We ran r²SCAN+U+rVV10 shifted to the HSE06 gap on Rb₂LiTiCl₆ [No. 12] and found that its onset of direct absorption at 1 per μm is 3.46 eV, its calculated onset above band gap is 0.72 eV, its onset of direct absorption at 10 per μm is 4.72 eV, its direct absorption at 589 nm is 0.00 per μm and its efficiency of an ideal solar cell 0.5 μm thick by direct absorption is 0.6 %.

When ZnGa₃ON₃ [No. 1] is calculated with r2SCAN, the bulk over shear modulus is 2.00, the longitudinal sound speed is 6.87 km/s, the transverse sound speed is 3.76 km/s, the mean sound speed is 4.19 km/s, the Debye temperature is 552 K and the minimum lattice thermal conductivity is 1.6 W/(m K).

We ran r2SCAN on ScInF4 [C2/c] and found that its electron mass (along c) is 1.6 m_e and its electron mass (along b) is 2.1 m_e.

We ran r²SCAN+rVV10 on Rb₂CuBrCl₃ [No. 41] and found that its mean electron mass is 4.10 m_e.

We ran r2SCAN on Co₃Cu₂Ga₈ [No. 65] and found that its reflectance (450 nm) is 52 %, its reflectance (550 nm) is 48 %, its reflectance (633 nm) is 48 % and its reflectance (650 nm) is 48 %.

We ran r2SCAN on Cr₃P [No. 82] (remark: metallic, and in good metals electrons carry most of the heat) and found that its bulk over shear modulus is 1.17, its longitudinal sound speed is 6.23 km/s, its transverse sound speed is 3.93 km/s, its mean sound speed is 4.33 km/s, its Debye temperature is 549 K and its minimum lattice thermal conductivity is 1.4 W/(m K).

We ran r2SCAN on Pd₄Pt₃Au [No. 12] and found that its electrons per atom (filled shells, Pd 4d) is 9.3, its band centre from the Fermi level (filled shells, Pd 4d) is -2.62 eV, its electrons per atom (filled shells, Pt 5d) is 9.0, its band centre from the Fermi level (filled shells, Pt 5d) is -3.01 eV, its electrons per atom (filled shells, Au 5d) is 9.7 and its band centre from the Fermi level (filled shells, Au 5d) is -4.24 eV.

We ran r2SCAN on LaPr₂SmO₄Se₃ [No. 38] and found that its electron density of states mass is 0.76 m_e, its effective density of conduction states at 300 K is 1.7e+19 per cm³, its distance to the next conduction band is 1.35 eV, its hole mass is 0.87 m_e, its hole density of states mass is 1.2 m_e and its effective density of valence states at 300 K is 3.3e+19 per cm³.

When ordered Rb₁.₅Na₀.₅AgSb [No. 6] is calculated with r²SCAN+rVV10, the volume is 34.4 Å³/atom.

When NbCuIn₂ [No. 123] is calculated with r2SCAN, the colour CIELAB (L*) is 73, the colour CIELAB (a*) is -1, the colour CIELAB (b*) is -1 and the colour CIELAB (C*) is 1.

We ran r2SCAN on Hf₄CoGe [No. 124] and found that its electrons per atom (filled shells, Ge 4p) is 3.1 and its band centre from the Fermi level (filled shells, Ge 4p) is -3.18 eV.

When Ca2In5Bi [Pbam] is calculated with r2SCAN, the width of hyperbolic range is 0.00 eV and the mean interband ε2 from 800 to 2500 nm is 57.

When Sc₄RhPt₂ [No. 166] is calculated with r2SCAN, the energy of formation is -1.14 eV/atom.

When Sc₂V₂C₃ [No. 12] is calculated with r2SCAN, the reflectance (450 nm) is 36 %, the reflectance (550 nm) is 44 %, the reflectance (633 nm) is 48 % and the reflectance (650 nm) is 48 %.

When ScFeCo₂C [No. 123] is calculated with r2SCAN, the reflectance (450 nm) is 47 %, the reflectance (550 nm) is 50 %, the reflectance (633 nm) is 48 % and the reflectance (650 nm) is 48 %.

When V₃GeC [No. 63] is calculated with r2SCAN, the states at the Fermi level per eV per atom of its element (V 3d) is 0.84, the states at the Fermi level per eV per atom of its element (Ge 4s) is 0.006, the states at the Fermi level per eV per atom of its element (Ge 4p) is 0.090 and the states at the Fermi level per eV per atom of its element (C 2p) is 0.062.

When alpha-tin(II) fluoride is calculated with r²SCAN shifted to the HSE06 gap, the refractive index at 589 nm (along b) is 1.87, the refractive index at 589 nm (at 21° from c) is 1.93 and the refractive index at 589 nm (at 41° from a) is 1.98.

We ran r2SCAN on Ti₃MoC₃ [No. 63] and found that its states at the Fermi level per eV per atom of its element (Ti 3d) is 0.36, its states at the Fermi level per eV per atom of its element (Mo 4d) is 0.58 and its states at the Fermi level per eV per atom of its element (C 2p) is 0.089.

We ran r2SCAN on HfTaAs [No. 62] and found that its permittivity at 633 nm (ε1) is 5.2 and its permittivity at 633 nm (ε2) is 23.

We ran r²SCAN+rVV10 on CaSn₂Sb₂ [No. 63] and found that its interband ε2 (0.5 eV) is 104, its interband ε2 (0.75 eV) is 80, its interband ε2 (1 eV) is 59, its interband ε2 (1.25 eV) is 49, its interband ε2 (1.5 eV) is 40 and its interband ε2 (2 eV) is 32.

We ran r2SCAN on ordered Ba₀.₅Sr₀.₅Pt₂ [No. 216] and found that its permittivity at 633 nm (ε1) is -5.2 and its permittivity at 633 nm (ε2) is 31.

When Y₈P₃SeS₄ [No. 166] is calculated with r2SCAN, the permittivity at 633 nm (ε1) is -1.3 and the permittivity at 633 nm (ε2) is 1.2.

We ran r2SCAN on CaNbF₇ [No. 11] and found that its quadrupole coupling size (Nb) is 26.0 MHz and its highest NQR line (Nb) is 4.33 MHz.

When Fe₂Pt₈In [No. 12] is calculated with r2SCAN, the resistivity times mean free path along worst axis is 20.5 ×10⁻¹⁶ Ω m² and the spin polarisation of current is 41 %.